Calculated properties

| Crystal | Space group | System | Method | Remark | Result |
|---|---|---|---|---|---|
| a-InGaZnO4 with a surface OH coverage of 6.9 per nm² | - | tricarbonyl(trimethylenemethane)ruthenium adsorbed on a full inhibitor layer of (dimethylamino)trimethylsilane (bound by SiMe3(NMe2) + H* → SiC3H9* + C2H7N; 3.4 per nm²), 1.16 nm² cell | r2SCAN+rVV10 | one patch of a glass that a learned potential made; the slab has a lower form | shortest intermolecular H···H contact (molecule to inhibitor) 2.26 Å; h(Ru) of the precursor above the uppermost heavy atom of the unperturbed layer 3.6 Å; total Bader charge of the adsorbed molecule -0.01 e |
| gas-phase reaction Si(CH3)2(N(CH3)2)2 + Si(OH)2(OSiH3)2 → Si(CH3)2(N(CH3)2)(OSi(OH)(OSiH3)2) + HN(CH3)2 | - | second reactant: a molecular model of a geminal silanol; surface modeled: silica | transition-state theory with Eckart tunneling on PW6B95-D3(BJ)//ωB97X-D3(BJ) | not checked against measurements; part of the path wasn't followed, so the barrier may be higher | log10 k_HPL at 100 °C (k in cm³/molecule/s) -21.3; log10 k_HPL at 200 °C (k in cm³/molecule/s) -20.6; log10 k_HPL at 300 °C (k in cm³/molecule/s) -20.1; log10 k_HPL at 400 °C (k in cm³/molecule/s) -19.8 |
| AlN(10-10), with one F on each top Al and one H on each top N, after adsorbing 2.2 HF per nm² | - | 0.93 nm² cell | r2SCAN+rVV10 | a rebuilt layer, which a real surface needn't reach | vacuum level shift relative to the unmodified surface, referenced to the electrostatic potential deep in the slab -1.40 eV |
| α-alumina | No. 167 | C_Al–F_O complex, charge 0 | r²SCAN | such values missed their lab check | O 1s BE(defective) − BE(pristine), initial state only, 2-atom mean for the lower-valued of 2 kinds of site at 3.7 Å from the defect centre -0.08 eV; initial-state O 1s core-level shift (CLS, binding-energy scale) from pristine bulk for one atom in the shell 3.7 Å from the defect center, higher in value of the shell's 2 site classes 0.39 eV; initial-state O 1s core-level binding energy shift relative to the pristine crystal for an atom 3.8 Å from the defect center -0.05 eV; initial-state O 1s core-level binding energy shift relative to the pristine crystal for an atom 4.4 Å from the defect center 0.06 eV |
| SiH3N(CH3)2 adsorbed on Si-terminated IrSi(011) (axes b < a < c) precovered with 3.8 PF3 per nm² | - | 1.57 nm² cell | rev-vdW-DF2 | - | d_min(N–Si), adsorbate N to surface Si 2.08 Å; length of the C–N bond in the adsorbed state 1.50 Å; length of the N–Si bond in the adsorbed state 1.85 Å; maximum Si-H bond length within the adsorbate 1.49 Å |
| bare Ru(0001) surface | - | In atom (in C2H6In; bonded to 2 C, and to 3 Ru of the surface) of the adsorbed product of the step InMe3 → InMe2* + Me*, coverage 0.99 per nm² | PBEsol ΔSCF on r2SCAN+rVV10 geometries | not checked against measurements; the product may have lower forms | core-level In 3d5/2 binding-energy shift (relative to In bonded to 3 C in gaseous InMe3, after adding the adsorbate-free surface's work function) -1.87 eV |
| β-Si3N4(0001) with 6.0 NH2 and 6.0 NH per nm² | - | etch step (*N)2(*NH)SnF + H2O(g) → (*N)2SnF(OH)···*NH2 (H2O adding across the Sn-N back bond (to *NH); Sn in place of the reacting Si atom), 1.50 nm² cell | RPBE//r2SCAN+rVV10 | not checked against measurements | initial-state adsorption energy E_ad (negative for binding) 0.22 eV; ΔE (separated reactants → product) -0.18 eV |
| OH-terminated amorphous SiO2 (4.1 OH nm⁻²) | - | band of the antisymmetric Si-O stretch of OH bonded to Si (mixed with the bend of OH bonded to Si; motion of the slab's own bonds; one mode per cell) at the reacting site before the step O-H* + SiMe3Cl → O-SiMe3* + HCl, 1.5 nm² cell | r2SCAN+rVV10 | one small patch, and a learned potential made the glass | mean internuclear distance r of the bonds taking part in the stretch 1.611 Å; bond-projected interatomic force constant in Cartesian coordinates 28.8 eV/Å²; contribution of the assigned motion to the band 51 % |
| diamond cubic silicon | - | Zn_i defect, charge +1, 1 unpaired electron | HSE | - | onsite force constant Φ_ii of the zinc atom along any direction 5.7 eV/Å² |
| C2H4 adsorbed on hydroxylated monoclinic ZrO2(-111), with 4.5 bridging OH per nm² | - | coverage 0.75 per nm², intact | RPBE-D3//r2SCAN+rVV10 | not checked against measurements | E_slab+ads − E_slab − E_ads,free -0.50 eV |
| Al(CH3CH(CH2)CH3)(CH3CH(CH3)O) adsorbed on Al-terminated Al3Ti(110) | - | - | rev-vdW-DF2 | - | d_min(Al–Ti), adsorbate Al to surface Ti 2.72 Å; nearest-neighbour distance from adsorbate Al to surface Al 2.82 Å; d_min(O–Al), adsorbate O to surface Al 1.89 Å; length of the Al–C bond in the adsorbed state 2.00 Å; longest C-C bond length in the adsorbate 1.54 Å; length of the Al–O bond in the adsorbed state 1.88 Å |
| Pd2Al3 | No. 164 | v_Pd defect | r2SCAN + dilute-defect thermodynamics | this method missed its lab check on diffusion in compounds | effective defect formation energy E_f,eff from the local Arrhenius slope of concentration at 300 °C, stoichiometric compound 1.07 eV; apparent activation energy of defect formation at 300 °C for a 0.2 at.% Al excess 0.72 eV; apparent activation energy of defect formation at 300 °C for a 0.2 at.% Pd excess 1.67 eV |
| pristine C54-TiSi2(001) | - | bis(dimethylamino)dimethylsilane adsorbed, 1.57 nm² cell | transition-state theory on rev-vdW-DF2//r2SCAN+rVV10 | not checked against measurements; the slab has a lower form | Arrhenius activation energy of molecular desorption at 250 °C 1.11 eV; log10 k_des (k_des in s⁻¹) for desorption of the intact molecule at 150 °C 6.2; log10 k_des (k_des in s⁻¹) for desorption of the intact molecule at 250 °C 8.8; log10 k_des (k_des in s⁻¹) for desorption of the intact molecule at 350 °C 10.5; log10 k_des (k_des in s⁻¹) for desorption of the intact molecule at 450 °C 11.7 |
| gaseous Mo(EtCp)(NO) | - | name: (ethylcyclopentadienyl)(nitrosyl)molybdenum | binary-encounter-Bethe (BEB) theory on Hartree-Fock orbitals with an ωB97M-V threshold | not checked against measurements; its ionization threshold is unsure; Hartree-Fock's electronic state may differ from DFT's; a ground state's spin is unsure | total ionization cross section at an incident electron energy of 8 eV 0.249 Å²; total ionization cross section at an incident electron energy of 10 eV 0.711 Å²; total ionization cross section at an incident electron energy of 12 eV 1.87 Å²; total ionization cross section at an incident electron energy of 15 eV 3.92 Å²; total ionization cross section at an incident electron energy of 20 eV 8.47 Å²; total ionization cross section at an incident electron energy of 30 eV 15.5 Å² |
| TiIrSi | Pnma | r2SCAN structure, axes b < a < c | HSE | - | Sharvin conductance per unit area through the (001) plane 0.435 ×10¹⁵ S/m²; Sharvin conductance per unit area through the (100) plane 0.337 ×10¹⁵ S/m²; Sharvin conductance per unit area through the (010) plane 0.452 ×10¹⁵ S/m²; Sharvin conductance per unit area through the (110) plane 0.404 ×10¹⁵ S/m²; Sharvin conductance per unit area through the (101) plane 0.408 ×10¹⁵ S/m²; Sharvin conductance per unit area through the (011) plane 0.444 ×10¹⁵ S/m² |
| Ge (Fd-3m) with Sb on 3.12% of the Ge sites (1.4×10²¹ cm⁻³) | - | periodic array of neutral dopants, at the undoped r2SCAN lattice, no spin-orbit coupling, conduction band edge taken at L | TASK on r2SCAN geometries | the same calculation in HSE06 missed its lab check; the band edge that is followed isn't the host's outermost in this method | calculated change in E_g on adding as many electrons to the undoped host in jellium -0.023 eV |
| the aqueous cleavage of the Hf-O bond of Hf(OH)2F-OHf(OH)3 (a cluster model of HfO2) by water | - | 3 further explicit waters, in pure water, hydrolysis | ωB97M-V/SMD//B3LYP-D4 | this method missed its lab check; the change with temperature is unreliable; the metal has fewer neighbors than in many solids, so may react far more easily than its film; the metal may hold too few waters; ωB97M-V's barriers on metals are below measured ones; forms with a further bridge, which can be much lower, were left out | Gibbs free energy barrier at 80 °C (largest rise from the reactants or any preceding minimum) 60.9 kJ/mol; log10 k (Eyring, per bond, k in s⁻¹, 80 °C, pure water) 3.9; Gibbs free energy barrier at 160 °C (largest rise from the reactants or any preceding minimum) 63.3 kJ/mol; log10 k (Eyring, per bond, k in s⁻¹, 160 °C, pure water) 5.3 |
| (Mg, Hf)-codoped w-GaN with Mg on 25% and Hf on 25% of cation sites | - | stress-free, one quasi-random Ga24Mg12Hf12N48 cell | HSE | not checked against measurements | electromechanical coupling coefficient k_t² 23.1 % |
| HfN | Fm-3m | O trapped at a vacancy of Hf | r²SCAN | not checked against measurements; a site further from the vacancy may bind it more | log10 of the vacancy concentration per host atom required to trap 50% of the O at 100 °C -2.0; log10 of the vacancy concentration per host atom required to trap 50% of the O at 400 °C -1.6; log10 of the vacancy concentration per host atom required to trap 50% of the O at 800 °C -1.4 |
| a-In–Ga–Zn–O with cation ratio In:Ga:Zn = 2:1:1 | - | In atom (bonded to 5 O; 2.41 Å from the defect) at interstitial H (charge -1; as a hydroxyl; nearest metals In at 2.4 Å, In at 2.6 Å, Zn at 2.6 Å, In at 2.6 Å and In at 3.3 Å) | r²SCAN | not checked against measurements; a learned potential made the glass; it may ionize in a larger cell; metals trap two of the electrons, and in HSE06 such forms are almost never as stable as charge +1; without the cell's charged background, about 0.2 eV higher per unit of positive charge; with the core hole its sign may differ | initial-state indium 1s core-electron binding energy minus its mean value in the film without defects 0.03 eV; initial-state In 1s core-level binding energy shift relative to the same atom in the defect-free structure -0.31 eV |
| pentamagnesium digallide (Mg5Ga2) | No. 72 | r2SCAN structure, axes c < a < b | HSE | - | Sharvin conductance per unit area through the (001) plane 0.452 ×10¹⁵ S/m²; Sharvin conductance per unit area through the (100) plane 0.441 ×10¹⁵ S/m²; Sharvin conductance per unit area through the (010) plane 0.485 ×10¹⁵ S/m²; Sharvin conductance per unit area through the (110) plane 0.465 ×10¹⁵ S/m²; Sharvin conductance per unit area through the (101) plane 0.460 ×10¹⁵ S/m²; Sharvin conductance per unit area through the (011) plane 0.456 ×10¹⁵ S/m² |
| one Mo atom on free-standing monolayer 1H-WS2 with two neighbouring S vacancies in the upper face | - | where it lands from above, in a periodic sheet of 79 atoms | r2SCAN+rVV10 | - | E_HOMO vs. vacuum level on the side with the atom -5.19 eV; LUMO energy relative to the vacuum level on the atom's side -4.50 eV |
| Al in place of Hf at the 180° domain wall on (110) in polar orthorhombic (Pca21) Hf0.5Zr0.5O2 | - | with the tetragonal pattern reversed and the polar layers in register, cations ordered in planes that alternate along c, charge -1, defect at (0.5, 0.5, 0) of the non-polar parent's cell, one defect per 74 Å² of wall, wall moving with oxygen crossing the cation plane | LDA on r2SCAN+rVV10 geometries | not checked against measurements; depends on the cell's width | domain-wall propagation barrier in the absence of the defect, at equal wall area 0.257 eV |
| the gas-phase reaction Sb(NHMe)3 → SbH(NHMe)2 + HN=CH2 | - | - | CCSD(T)//PBE0-D3(BJ) | not checked against measurements | one-step enthalpic barrier at 298 K 203.4 kJ/mol |
| breakup of surface-bound CH2CHC into an adsorbed CHCHC fragment and one hydrogen adatom on the scandium/silicon-terminated (010) face of ScSi (c the shortest axis, b the longest) | - | - | rev-vdW-DF2 | this method missed its lab check | energy barrier for the surface reaction from the adsorbed initial state 0.81 eV |
| bare RuAl(110) | - | surface Ru atom (bonded to 6 Al and 4 Ru, and to F of the adsorbate; level with the adsorbate-free surface's top heavy atom) beside adsorbed atomic F, coverage 1.00 per nm² | r2SCAN ΔSCF on r2SCAN+rVV10 geometries | its lab check passed, but had no case like this | XPS chemical shift of Ru 3d5/2 from the substrate component -0.15 eV; Ru 3d5/2 initial-state shift vs. the substrate line 0.02 eV; final-state contribution to the Ru 3d5/2 core-level shift relative to the substrate peak -0.17 eV |
| YAl3N4 | No. 8 | Na_i defect, an ordered alloy | DD-RSH-CAM | a lower state may be missing; this method missed its lab check on levels | E_ZPL (hole capture, initial charge 0) 4.08 eV; lattice reorganization energy λ (h⁺ capture, initial q = 0) 1.95 eV; emission peak energy for radiative hole capture in charge state 0 2.14 eV; full width at half maximum of the emission band at room temperature for hole capture at charge 0 0.81 eV |
| 3C-SiC (F-43m) with Al on 3.7% of the Si sites (1.8×10²¹ cm⁻³) | - | periodic array of neutral dopants, at the undoped r2SCAN lattice, no spin-orbit coupling | LAK on r2SCAN geometries | the same calculation in HSE06 missed its lab check | optical effective mass of the undoped host at the same hole concentration in the rigid-band approximation 0.715 mₑ; ħω_p (unscreened, undoped host in the RBA, equal hole density) 1.86 eV |
| F-adsorbed Cu(111) (θ = 18.2 F/nm², initially adsorbate-free surface) | - | 0.66 nm² cell | r2SCAN+rVV10 | a rebuilt layer, which a real surface needn't reach | mean Bader charge of lifted surface Cu bonded to 5 F from the added atoms, before modification -0.03 e; final mean Bader charge on lifted surface Cu with 5 bonds to added F 1.40 e; Cu–Cu distance prior to modification, averaged over the intact back bonds of a lifted surface Cu that ends up bound to 5 added F 2.518 Å; mean Cu–Cu back-bond length after modification (intact bonds, lifted surface Cu bound to 5 added F) 3.118 Å |
| one Au atom on free-standing monolayer h-BN with a single B vacancy, at 6% biaxial tension | - | - | r2SCAN+rVV10 | not checked against measurements; assumes that the spin changes freely; leaving the opening costs more | barrier to cross the sheet from its landing position 0.43 eV |
| aluminum (Al) | No. 225 | N_i defect | r²SCAN | not checked against measurements | formation energy relative to the most stable N site 0.00 eV |
| gas-phase reaction PbEt4 → PbHEt3 + C2H4 | - | - | ωB97M-V//PBE0-D3(BJ) | not checked against measurements | heat of reaction at 298 K (ΔH, negative if exothermic) 99.0 kJ/mol; G(products) − G(reactants) at 298 K and 1 bar 60 kJ/mol; G(products) − G(reactants) at 500 K and 1 bar 30 kJ/mol; G(products) − G(reactants) at 700 K and 1 bar 1 kJ/mol |